{"formula": "SrSc2S3O", "sg": "Cmc2_1", "case": "+1.5% (001) biaxial strain", "xc": "PBEsol", "volume [Å³ per atom]": 19.3}